compound	space group	system	method	harmonic average of the effective mass of holes over crystal directions [m_e]
Ge2Si	I-4m2	+2% biaxial strain in the (110) plane	GLLB-SC	0.102
InO4ScZn	R3m	on the lattice of InGaZnO4	PBEsol	1.683